{"formula": "SiH2Cl adsorbed on Si-terminated MnP-type RhSi(011) (axes b < a < c) precovered with 4.4 PF3 per nm²", "case": "cell cross-section 1.58 nm^2", "xc": "optB88-vdW//rev-vdW-DF2", "remark": "the same calculation in rev-vdW-DF2 missed its lab check on clean surfaces; an adsorbed state may be short-lived", "ΔE_ads relative to the clean surface (positive = weaker adsorption) [eV]": 0.80}
{"formula": "diamond cubic Si", "case": "C substitutional next to an In substitutional (CSi–InSi), total magnetic moment 1 μB for q = 0 and 0 μB for q = -1", "xc": "HISS", "remark": "such values missed their lab check", "vertical PL energy, conduction band electron captured by the defect at q = 0 [eV]": 1.06, "vertical photoionization energy for hole emission from charge state 0 [eV]": 0.37}